Task: estimate the rev-vdW-DF2 result for the reaction chd* → cyclo[CH2CHCHCHCHCH]* + H* on Rh(111) precovered with 1.9 (EtCp) per nm² (1.57 nm² cell, chd: 1,3-cyclohexadiene) (remark: this method missed its lab check on clean surfaces' barriers; the clean surface's cell may differ in width; the clean surface's value is doubtful).
Answer: TS energy shift, covered minus clean surface, gas-referenced 0.40 eV

Task: estimate the r2SCAN+rVV10//rev-vdW-DF2 result for HCHO(ads) → HCO(ads) + H(ads) on chd-precovered (1.9 nm⁻²) Ru(0001) (1.59 nm² cell, chd: 1,3-cyclohexadiene) (remark: the same calculation in rev-vdW-DF2 missed its lab check on clean surfaces' barriers; the clean surface's cell may differ in width).
Answer: TS energy shift, covered minus clean surface, gas-referenced -0.03 eV

Q: What does rev-vdW-DF2 give for the reaction Mo(CH2CHCH2)Cp(CO)2* → Mo(CH2CCH2)Cp(CO)2* + H* on Mo(321) precovered with 10.8 O per nm² (1.67 nm² cell) (remark: this method missed its lab check on clean surfaces' barriers; the clean surface was searched harder than the layer; it binds differently on the clean surface)?
A: The TS energy shift, covered minus clean surface, gas-referenced is 5.30 eV.